Simulation summary

r2SCAN meta-GGA predicts that Sc2Ba3O6 (I4/mmm) has a highest zone-centre line's slope with pressure of 3.24 cm⁻¹ per GPa, a highest zone-centre line's Grüneisen parameter of 0.52, a slope with pressure of the highest Raman-active line of 3.24 cm⁻¹ per GPa, a least Grüneisen parameter of a zone-centre line above 50 cm⁻¹ of 0.35, a bulk modulus under hydrostatic pressure of 102 GPa and a highest vibration at Γ, without the longitudinal shift of 637 cm⁻¹.
r2SCAN meta-GGA gives ScYSi2O4N2 (C2/c) a highest zone-centre line's slope with pressure of 3.74 cm⁻¹ per GPa, a highest zone-centre line's Grüneisen parameter of 0.55, a highest Raman-active line's slope with pressure of 3.74 cm⁻¹ per GPa, a least Grüneisen parameter of a zone-centre line above 50 cm⁻¹ of -1.12, a bulk modulus under hydrostatic pressure of 160 GPa and a highest vibration at Γ, without the longitudinal shift of 1089 cm⁻¹.
GGA-PBEsol gives BeSrGe (P63/mmc) a highest zone-centre line's slope with pressure of 10.43 cm⁻¹ per GPa, a highest zone-centre line's Grüneisen parameter of 1.50, a highest Raman-active line's slope with pressure of 10.43 cm⁻¹ per GPa, a least Grüneisen parameter of a zone-centre line above 50 cm⁻¹ of 0.59, a bulk modulus under hydrostatic pressure of 57 GPa and a highest vibration at Γ, without the longitudinal shift of 396 cm⁻¹.
r2SCAN meta-GGA predicts that VGe (Pnma) has a highest zone-centre line's slope with pressure of 4.64 cm⁻¹ per GPa, a highest zone-centre line's Grüneisen parameter of 1.78, a highest Raman-active line's slope with pressure of 4.64 cm⁻¹ per GPa, a least Grüneisen parameter of a zone-centre line above 50 cm⁻¹ of 0.82, a bulk modulus under hydrostatic pressure of 117 GPa and a highest vibration at Γ, without the longitudinal shift of 306 cm⁻¹.
r2SCAN meta-GGA gives Sc2Ba2O5 (P4/mmm) a highest zone-centre line's slope with pressure of 7.14 cm⁻¹ per GPa, a highest zone-centre line's Grüneisen parameter of 1.11, a slope with pressure of the highest Raman-active line of 1.96 cm⁻¹ per GPa, a least Grüneisen parameter of a zone-centre line above 50 cm⁻¹ of -0.09, a bulk modulus under hydrostatic pressure of 114 GPa and a highest vibration at Γ, without the longitudinal shift of 739 cm⁻¹.
r2SCAN meta-GGA predicts that TaSi (Pnma) has a highest zone-centre line's slope with pressure of 4.07 cm⁻¹ per GPa, a highest zone-centre line's Grüneisen parameter of 1.89, a highest Raman-active line's slope with pressure of 4.07 cm⁻¹ per GPa, a least Grüneisen parameter of a zone-centre line above 50 cm⁻¹ of 1.30, a bulk modulus under hydrostatic pressure of 210 GPa and a highest vibration at Γ, without the longitudinal shift of 452 cm⁻¹.
r2SCAN meta-GGA predicts that BeCaGe (P-6m2) has a highest zone-centre line's slope with pressure of 10.26 cm⁻¹ per GPa, a highest zone-centre line's Grüneisen parameter of 1.43, a highest Raman-active line's slope with pressure of 10.26 cm⁻¹ per GPa, a least Grüneisen parameter of a zone-centre line above 50 cm⁻¹ of 0.81, a bulk modulus under hydrostatic pressure of 62 GPa and a highest vibration at Γ, without the longitudinal shift of 443 cm⁻¹.
r2SCAN meta-GGA predicts that AlYF6 (R-3) has a highest zone-centre line's slope with pressure of -21.75 cm⁻¹ per GPa, a highest zone-centre line's Grüneisen parameter of -0.27, a slope with pressure of the highest Raman-active line of -21.75 cm⁻¹ per GPa, a least Grüneisen parameter of a zone-centre line above 50 cm⁻¹ of -0.74, a bulk modulus under hydrostatic pressure of 8 GPa and a highest vibration at Γ, without the longitudinal shift of 641 cm⁻¹.
r2SCAN+U gives NiTiB2O6 (R-3) a highest zone-centre line's slope with pressure of 4.26 cm⁻¹ per GPa, a highest zone-centre line's Grüneisen parameter of 0.61, a highest Raman-active line's slope with pressure of 4.26 cm⁻¹ per GPa, a least Grüneisen parameter of a zone-centre line above 50 cm⁻¹ of -0.21, a bulk modulus under hydrostatic pressure of 175 GPa and a highest vibration at Γ, without the longitudinal shift of 1225 cm⁻¹.
r2SCAN meta-GGA predicts that BeCo4Ti2Si (I41/amd) has a highest zone-centre line's slope with pressure of 3.82 cm⁻¹ per GPa, a highest zone-centre line's Grüneisen parameter of 1.51, a highest Raman-active line's slope with pressure of 3.82 cm⁻¹ per GPa, a least Grüneisen parameter of a zone-centre line above 50 cm⁻¹ of 0.94, a bulk modulus under hydrostatic pressure of 190 GPa and a highest vibration at Γ, without the longitudinal shift of 481 cm⁻¹.
r2SCAN+rVV10 predicts that AlRu2Ge2 (P-4c2) has a highest zone-centre line's slope with pressure of 5.30 cm⁻¹ per GPa, a highest zone-centre line's Grüneisen parameter of 2.10, a highest Raman-active line's slope with pressure of 5.30 cm⁻¹ per GPa, a least Grüneisen parameter of a zone-centre line above 50 cm⁻¹ of 0.44, a bulk modulus under hydrostatic pressure of 170 GPa and a highest vibration at Γ, without the longitudinal shift of 429 cm⁻¹.
r2SCAN meta-GGA predicts that Mo2V4Si5 (Ibam) has a highest zone-centre line's slope with pressure of 3.52 cm⁻¹ per GPa, a highest zone-centre line's Grüneisen parameter of 1.48, a highest Raman-active line's slope with pressure of 3.52 cm⁻¹ per GPa, a least Grüneisen parameter of a zone-centre line above 50 cm⁻¹ of 0.53, a bulk modulus under hydrostatic pressure of 218 GPa and a highest vibration at Γ, without the longitudinal shift of 518 cm⁻¹.